Simulation summary

monoclinic ZrO2 (P21/c), Ag on Zr's site, net spin 1 μB at charge -2 and 0 μB at charge -3 by r2SCAN meta-GGA (remark: the host also self-traps holes; such energies were too low in their lab check) => vertical photoluminescence energy for hole capture at charge -3 1.28 eV, vertical hole photoionization energy of the defect in charge state -2 3.30 eV
ordered Hf$_{0.5}$Zr$_{0.5}$O$_2$ (Pc), $\mathrm{Ga_{Hf}}$–$\mathrm{V_{O}}$ center, at an O site coordinated by 2 Hf and 1 Zr (mean distance 2.11 Å), magnetic moment 0 μB in charge state +1 and 1 μB in charge state 0, metastable configuration in charge state +1 by DD-r2SCAN (remark: one charge is never the lowest (negative U); such values missed their lab check) => E$_{em}$ for electron capture at q = +1 (vertical, if radiative) 0.66 eV, vertical photoionization energy for electron emission from charge state 0 3.39 eV
monoclinic HfO2 (P21/c), Sc on Hf's site next to a vacancy of O, on the O site with 3 Hf neighbours at a mean 2.08 Å, net spin 1 μB at charge +2 and 0 μB at charge +1 by DD-r2SCAN (remark: such values missed their lab check) => E$_{em}$ for electron capture at q = +2 (vertical, if radiative) 4.32 eV
hexagonal BN, $\mathrm{V_{B}}$, spin state with total moment 1 μB for defect charge -2 and 0 μB for defect charge -3, metastable form of the defect at charge -3 by DD-r2SCAN (remark: an unsure charge correction; such values missed their lab check) => E$_{em}$ for electron capture at q = -2 (vertical, if radiative) 0.58 eV, vertical photoionization energy for electron emission from charge state -3 1.79 eV, vertical photoluminescence energy for hole capture at charge -3 4.95 eV, vertical hole photoionization energy of the defect in charge state -2 6.15 eV
low quartz (SiO$_2$), $\mathrm{V_{O}}$–$\mathrm{H_{i}}$ center, spin state with total moment 1 μB for defect charge 0 and 0 μB for defect charge -1, metastable form of the defect at charge 0 by HISS (remark: one charge is never the lowest (negative U); such values missed their lab check) => E$_{em}$ for electron capture at q = 0 (vertical, if radiative) 0.19 eV, vertical photoionization energy for electron emission from charge state -1 5.42 eV, vertical photoluminescence energy for hole capture at charge -1 3.55 eV, vertical hole photoionization energy of the defect in charge state 0 8.78 eV
diamond cubic Si, $\mathrm{Ge_{Si}}$–$\mathrm{In_{Si}}$ center, spin state with total moment 1 μB for defect charge 0 and 0 μB for defect charge -1 by HISS (remark: such values missed their lab check) => E$_{em}$ for electron capture at q = 0 (vertical, if radiative) 0.96 eV, vertical hole photoionization energy of the defect in charge state 0 0.46 eV
β-Ga2O3 (C2/m), Na on Ga's site, on the Ga site with 6 O neighbours at a mean 2.00 Å, net spin 1 μB at charge -1 and 0 μB at charge -2 by r2SCAN meta-GGA (remark: the host also self-traps holes; such energies were too low in their lab check) => vertical photoluminescence energy for hole capture at charge -2 0.26 eV, vertical hole photoionization energy of the defect in charge state -1 1.24 eV
C (Fd-3m), Pt on C's site, net spin 0 μB at charge 0 and 1 μB at charge -1, in a metastable form at charge -1 by DD-r2SCAN (remark: the spin is unsure; such values missed their lab check) => E$_{em}$ for electron capture at q = 0 (vertical, if radiative) 1.34 eV, vertical photoionization energy for electron emission from charge state -1 1.66 eV, vertical photoluminescence energy for hole capture at charge -1 3.92 eV, vertical hole photoionization energy of the defect in charge state 0 4.24 eV